Calculated properties

Within a mean-field microkinetic model on RPBE//rev-vdW-DF2 (worse than guessing on published processes), thermal ALD of CuAl on Al/Cu-terminated η2-CuAl(001) (axes b < c < a) from [Cu(iPr-amd)]2, then Al(N(CH3)2)3, then H2 (doses: 10 Pa for 2 s then 100 Pa for 10 s then 100 Pa for 10 s, with 5 s purges, iPr-amd: N,N'-diisopropylacetamidinate) (remark: this model missed its lab check; growth from the precursor alone may be false; the precursor already loosens a ligand as it lands; the model has no sink for the precursor's carbon, so any that stays limits growth; no growth of CuAl, with solid C favoured; that may be false, as this functional puts deposition too far uphill; the co-reactant alone keeps depositing its own metal; not yet steady) is found to have a net areal density of Al atoms added per cycle at 200 °C of -0.25 atoms/nm² and a net areal density of Cu atoms added per cycle at 200 °C of 0.058 atoms/nm². thermal ALD of RuAl on Al/Ru-terminated RuAl(110) from Ru(Me-amd)2(CO)2, then AlH3(N(CH3)3) (doses: 10 Pa for 2 s then 100 Pa for 10 s, with 5 s purges, Me-amd: N,N'-dimethylacetamidinate) was studied in a mean-field microkinetic model on rev-vdW-DF2 (worse than guessing on published processes) (remark: this model missed its lab check; the precursor already loosens a ligand as it lands; the model has no sink for the precursor's carbon, so any that stays limits growth; the cycles deposit an excess of the co-reactant's metal, with solid Al2O3 favoured; the co-reactant alone keeps depositing its own metal), where its net areal density of Al atoms added per cycle at 100 °C equals 3.4e+06 atoms/nm² and its net areal density of Ru atoms added per cycle at 100 °C equals 0.00 atoms/nm². Within a mean-field microkinetic model on r2SCAN+rVV10//rev-vdW-DF2 (worse than guessing on published processes), thermal ALD of ZrAl3 on Al-terminated D023-ZrAl3(110) from ZrBr4, then AlI3, then H2 (doses: 10 Pa for 2 s then 100 Pa for 10 s then 100 Pa for 10 s, with 5 s purges) (remark: this model missed its lab check; saturation is unsure, as dense layers rebuild the surface; no growth of ZrAl3; that may be false, as this functional puts deposition too far uphill; the amount may depend on the film's assumed reach) is found to have a net areal density of Al atoms added per cycle at 400 °C of -0.24 atoms/nm² and a net areal density of Zr atoms added per cycle at 400 °C of -0.081 atoms/nm².